DFT results

According to PET-OMAD-S (machine-learned potential), an isolated sheet of SnPtSe₄ (strained +2% along both in-plane axes) has a lowest ω_opt(Γ) (< 0 if imaginary) of 71.48 cm-1.